According to r2SCAN with HSE06 band edges, an Y_Ba center in Ba1 Ni1 O2 (#63) (Δμ at the growth limit of lowest defect ΔHf) (remark: further charges may be stable) has a formation energy E_f of the defect with charge +1 for a Fermi level at the top of the valence band of 0.59 eV.
According to r2SCAN with HSE06 band edges, a Si_V center in Ir1 O9 V3 (#15) (8f site at (0.12, 0.1, 0.18), most favorable growth conditions for the defect) (remark: further charges may be stable) has a formation energy E_f of the defect with charge 0 for a Fermi level at the top of the valence band of 1.67 eV and a formation energy E_f of the defect with charge -1 for a Fermi level at the top of the valence band of 2.13 eV.
According to r2SCAN with HSE06 band edges, La on Ba's site in Ba2BiTaO6 (C2/m) (in the growth that favours it most) (remark: The perfect crystal gains by a distortion that a defect or a carrier set off in another calculation, so it is probably unstable at 0 K, and these numbers are for the undistorted form) has a formation energy E_f of the defect with charge +1 for a Fermi level at the top of the valence band of -0.61 eV and a formation energy E_f of the defect with charge -1 for a Fermi level at the top of the valence band of 5.34 eV.
According to r2SCAN with HSE06 band edges, a N_O center in cubic antiperovskite Na3OCl (Δμ at the growth limit of lowest defect ΔHf) has a formation energy E_f of the defect with charge +1 for a Fermi level at the top of the valence band of 1.30 eV.
At the r2SCAN with HSE06 band edges level, a Pb_Zr center in O9 Pb3 Ti2 Zr1 (#8) (Δμ at the growth limit of lowest defect ΔHf) shows a formation energy E_f of the defect with charge +2 for a Fermi level at the top of the valence band of 1.87 eV and a formation energy E_f of the defect with charge 0 for a Fermi level at the top of the valence band of 0.88 eV.
According to r2SCAN with HSE06 band edges, Gd on Ca's site in CaCu2O4 (I41/a) (in equilibrium with the phases into which the crystal would decompose) (remark: further charges may be stable) has a formation energy E_f of the defect with charge +1 for a Fermi level at the top of the valence band of -1.87 eV.
At the r2SCAN with HSE06 band edges level, C on O's site in Sc2TeO6 (P42/mnm) (site 4f at 0.29 0.29 0, in the growth that favours it most) (remark: further charges may be stable) shows a formation energy E_f of the defect with charge +4 for a Fermi level at the top of the valence band of -2.78 eV, a formation energy E_f of the defect with charge +3 for a Fermi level at the top of the valence band of -0.52 eV and a formation energy E_f of the defect with charge +1 for a Fermi level at the top of the valence band of 3.57 eV.
According to r2SCAN with HSE06 band edges, a La_Ba center in benitoite-type BaSi4O9 (Δμ at the growth limit of lowest defect ΔHf) has a formation energy E_f of the defect with charge +1 for a Fermi level at the top of the valence band of -2.70 eV and a formation energy E_f of the defect with charge -1 for a Fermi level at the top of the valence band of 8.46 eV.